MFM capacitor at V = 0 (film: Pca21 ZrO₂ (001), both electrodes: IrO₂ (100) with O termination), 8 cation planes thick, rutile IrO2 strained to fit the film, single domain, polarization counted from cubic fluorite, polarized from bottom to top, with one O moved from the film's outermost layer into the electrode at the bottom interface, one per 80 Å², neutral cell | LDA on r²SCAN+rVV10 geometries (remark: the same calculation in r2SCAN+rVV10 missed its lab check; an electrode reconstructed; the film didn't stay uniform, so its phase and any polarization are only the starting ones) | energy to remove that O from the film and insert it into the electrode 5.62 eV
A-type La₂O₃, Fe replacing La, charge +1, spin 3, about Cs symmetry, nucleus: O with 1 Fe at 1.92 Å and 3 La at 2.37 Å, 1.92 Å from the atom with the most spin | HSE06 | isotropic hyperfine interaction with the oxygen-17 nucleus -10.0 MHz | A_dip(¹⁷O) (A∥ = A_iso + 2A_dip) -2.43 MHz | ¹⁷O NQCC -2.14 MHz | η_Q 0.02 | ∫(ρ↑ − ρ↓) dV over the atom's Voronoi cell 0.188 electrons | s-orbital spin population in the atom's PAW sphere 0.008 electrons
amorphous InGaZnO4 of low density (5.53 g/cm³), O atom (neighbours Zn at 2.03 Å (which has 4 O), In at 2.07 Å (5 O), In at 2.12 Å (5 O), In at 2.42 Å (4 O); 4.47 Å from the defect) at an O vacancy holding one H (charge 0; as H on metal; the missing O was bonded to 1 In, 1 Ga and 1 Zn; nearest metals Ga at 1.7 Å, Zn at 2.2 Å, In at 2.6 Å, Zn at 3.1 Å and Zn at 3.5 Å) | HSE06 on r²SCAN geometries (remark: a learned potential made the glass; this form is never the stable one in HSE06) | s-orbital spin population in the atom's PAW sphere 0.011 electrons | l = 1 projected spin population in the atom's PAW augmentation sphere 0.054 electrons
H-covered AlN(0001̄) surface, reaction CH3(g) + H* → CH4(g) (abstraction by a radical) at a surface N atom, H on three top atoms in four, 1.00 nm² cell | HSE06-D3(BJ)//r²SCAN+rVV10 (remark: its k-points omit Γ, so the gap may be too wide) | calculated thin-slab band gap with surface states for the starting surface 4.06 eV | E_HOMO − E_vac of the slab before the reaction step -4.77 eV | energy of the slab's lowest unoccupied state relative to the vacuum level before reaction -0.71 eV | calculated HOMO–LUMO gap of the thin slab at the TS (including surface states) 1.89 eV | calculated HOMO–LUMO gap of the thin slab after reaction (including surface states, any gaseous by-product removed) 1.46 eV | vacuum-aligned highest occupied eigenvalue of the slab in the final state without any gas-phase product -4.90 eV
F diffusion along the Σ7 (321)[-111] symmetric tilt grain boundary in bcc W | RPBE (remark: the same calculation in r2SCAN missed its lab check) | activation energy Q for diffusion parallel to [1̄11], incl. any defect formation 0.37 eV | activation energy Q for diffusion parallel to [14̄5], incl. any defect formation 3.08 eV | minimum activation energy over directions, referenced to bulk diffusion -0.77 eV | Q_gb − Q_v + E_seg (minimum over directions, E_seg < 0 for segregation) -3.66 eV
an N vacancy with added H near the interface of Al2O3 on GaN(0001), 1.5 Å into the GaN from interface 1, the Ga face, (0001), of GaN against Al2O3 | HSE06 (remark: one site in one model; a metastable level; includes a wider rearrangement of the stack; its depth differs with its charge; this method missed its lab check) | thermodynamic charge transition level ε(+1/0) referenced to the GaN valence band maximum 1.65 eV
amorphous 5:1:3 indium-gallium-zinc oxide, O atom (bonded to 2 In and 2 Zn; 3.40 Å from the defect) at an O vacancy holding one H (charge +1; as H on metal; the missing O was bonded to 2 In and 2 Zn; nearest metals Zn at 1.9 Å, Zn at 2.0 Å, In at 2.2 Å, In at 2.4 Å and Ga at 3.3 Å) | LAK on r²SCAN geometries (remark: such values missed their lab check; a learned potential made the glass) | electric quadrupole coupling constant C_Q of the O-17 nucleus 4.03 MHz
bixbyite Y₂O₃, Sb replacing Y, on the Y site with 6 O neighbours at a mean 2.28 Å, net spin 0 μB at charge +2 and 1 μB at charge +1 | HISS (remark: one charge is never the lowest (negative U); the host also self-traps holes; such values missed their lab check) | 0 K emission peak width (FWHM) for capture of a VBM hole by the +1 charge state 0.75 eV
gaseous MeOCH2CH2OMe, name: 1,2-dimethoxyethane | binary-encounter-Bethe (BEB) theory on G0W0 levels//ωB97X-D3(BJ) (remark: not checked against measurements) | incident electron energy at maximum ionization cross section 81 eV
reaction Rh(MeCp)(chd)* → Rh(MeCp)* + chd* on Rh(111) precovered with 7.6 O per nm², 1.57 nm² cell, chd: 1,3-cyclohexadiene | RPBE//rev-vdW-DF2 (remark: the layer has a lower arrangement that the search missed; the search may have missed a lower arrangement of the layer; any barrier to entering the layer is left out; DFT didn't follow the whole path) | E_TS relative to the gas-phase reactant 1.44 eV
a single F adatom on Al(110) | RPBE (remark: not checked against measurements) | adatom binding energy relative to the free atom (negative = bound) -5.287 eV
4H-SiC, complex formed by Al replacing Si and Mg replacing Si, 4H polytype, charge 0, spin 3/2, on the hexagonal site of Si and the quasi-cubic site of Si, about Cs symmetry, nucleus: Mg with 4 C at 2.10 to 2.13 Å, part of the defect, 2.1 Å from the atom with the most spin | HSE06 (remark: the isotropic part lacks core polarization) | principal value of A(²⁵Mg) with the lowest magnitude 9.11 MHz | intermediate-magnitude principal value of the ²⁵Mg hyperfine tensor 10.1 MHz | largest-magnitude principal value of the ²⁵Mg hyperfine tensor 10.4 MHz
zinc-blende GaP, Sn replacing P, charge +1, spin 1, about C3v symmetry, nucleus: P with 4 Ga at 2.35 to 2.36 Å, 7.72 Å from the atom with the most spin, mean of 6 alike | HSE06 (remark: the ground state is unsure) | ∫(ρ↑ − ρ↓) dV over the atom's Voronoi cell 0.021 electrons | s-orbital spin population in the atom's PAW sphere 0.001 electrons | local p-channel spin population (PAW-sphere projection) 0.014 electrons
amorphous In-Ga oxide (In:Ga = 1:5), Ga atom (bonded to 5 O at 1.88 to 2.06 Å), defect-free, quenched sample 5 | HSE06 on r²SCAN geometries (remark: such values missed their lab check; a learned potential made the glass) | C_Q (e²qQ/h) of ⁷¹Ga 19.1 MHz
cubic GaAs, complex formed by B replacing Ga and a H interstitial defect, charge 0, spin 1/2, about C3v symmetry, nucleus: B with 1 H at 1.23 Å and 3 As at 2.12 Å, part of the defect, 3.25 Å from the atom with the most spin | PBEsol on HSE06 geometries | a_iso(¹¹B) 87.4 MHz | dipolar hyperfine coupling T of ¹¹B (A∥ = a_iso + 2T) 10.5 MHz | e²qQ/h for ¹¹B -1.26 MHz | ∫(ρ↑ − ρ↓) dV over the atom's Voronoi cell 0.105 electrons
F-modified GaN(0001) surface (3 F per 4 top Ga) after exchanging 1.9 N per nm² for 3 F each, 1.05 nm² cell | r²SCAN+rVV10 (remark: from a provisional projection; the polar slab has an unscreened field) | average ICOHP of intact back bonds to F and N before modification, for surface Ga that bonds to 1 added F -5.16 eV | ICOHP averaged over the intact back bonds from surface Ga carrying 1 added F to its F and N neighbors, after modification -4.87 eV